Simulation summary

antipolar orthorhombic (Pbca) Hf0.5Zr0.5O2 with N on 1.56% of the anion sites and F on 1.56% of the anion sites, stress-free, one quasi-random Hf16Zr16O62NF cell by LDA (remark: not checked against measurements) -> energy relative to the polar orthorhombic Pca2_1 phase -15.2 meV per formula unit